Calculated properties

Task: estimate the DFT-r2SCAN result for tetragonal ScPt6Ag (P4/mmm) (+1.6% biaxial strain in the (001) plane, other dimensions held).
Answer: DOS near E_F (about ±0.2 eV) 0.949 states/eV per atom, E(ε) − E(0) 11.30 meV atom⁻¹ and mean biaxial stress (tension positive) 6.846 GPa

Task: estimate the DFT-PBEsol result for W3Pb (Pm-3n).
Answer: DOS near E_F (about ±0.2 eV) 0.565 states/eV per atom

Task: estimate the LDA (VWN) result for IrB2 (Pmmn) (at 15 GPa).
Answer: DOS near E_F (about ±0.2 eV) 0.260 states/eV per atom

Task: estimate the DFT (LDA) result for orthorhombic PdAuIn (Imma) (remark: doubtful).
Answer: DOS near E_F (about ±0.2 eV) 0.247 states/eV per atom

Q: What does HISS give for trigonal IrCu4Ag (P3m1) (remark: doubtful: the average over energy may be far from the value at the Fermi level itself, and can even change the other way)?
A: The DOS near E_F (about ±0.2 eV) is 0.366 states/eV per atom.

Q: What does DFT-r2SCAN give for tetragonal Zr5S4 (I4/m) (+1.5% biaxial strain in the (001) plane)?
A: The DOS near E_F (about ±0.2 eV) is 0.706 states/eV per atom, the E(ε) − E(0) is 3.991 meV atom⁻¹ and the mean biaxial stress (tension positive) is 2.020 GPa.

Task: estimate the WC result for orthorhombic RhInCu2 (Pmm2).
Answer: DOS near E_F (about ±0.2 eV) 0.454 states/eV per atom

Q: What does WC give for orthorhombic MoTlO4 (Cmmm)?
A: The DOS near E_F (about ±0.2 eV) is 0.164 states/eV per atom, the DOS spin polarization near E_F is 43.27 % and the largest local magnetic moment (spin contribution) is 0.541 Bohr magnetons.

Task: estimate the DFT (LDA) result for tetragonal diplatinum silicide (I4/mmm).
Answer: DOS near E_F (about ±0.2 eV) 0.252 states/eV per atom and mean carrier speed at the Fermi energy 10.46 10⁵ m/s

Q: What does rev-vdW-DF2 give for orthorhombic In2B3N4As (Imm2) (+3% biaxial strain in the (001) plane) (remark: doubtful: the k-mesh, or the interpolation on it, may be too coarse)?
A: The DOS near E_F (about ±0.2 eV) is 0.248 states/eV per atom.

Task: estimate the DFT-r2SCAN result for NiGe3S4 (Pmmm).
Answer: DOS near E_F (about ±0.2 eV) 0.250 states/eV per atom, DOS spin polarization near E_F -27.60 % and largest local magnetic moment (spin contribution) 1.233 Bohr magnetons

Q: What does WC give for Co5Ni3 (Cmmm)?
A: The DOS near E_F (about ±0.2 eV) is 1.090 states/eV per atom, the DOS spin polarization near E_F is -72.08 % and the largest local magnetic moment (spin contribution) is 1.719 Bohr magnetons.

Task: estimate the DFT-r2SCAN result for rhombohedral BaNiCu2 (R3m).
Answer: DOS near E_F (about ±0.2 eV) 0.548 states/eV per atom and mean carrier speed at the Fermi energy 5.055 10⁵ m/s

Task: estimate the DFT-r2SCAN result for tetragonal CaSc2CSn (P4/mmm).
Answer: DOS near E_F (about ±0.2 eV) 0.109 states/eV per atom

Task: estimate the DFT (LDA) result for tetragonal Mg5AgIn (P4/mmm).
Answer: DOS near E_F (about ±0.2 eV) 0.328 states/eV per atom

Q: What does DFT-PBEsol give for orthorhombic Mn3NiAl4 (Pmmm)?
A: The DOS near E_F (about ±0.2 eV) is 0.795 states/eV per atom, the DOS spin polarization near E_F is -66.98 % and the largest local magnetic moment (spin contribution) is 1.964 Bohr magnetons.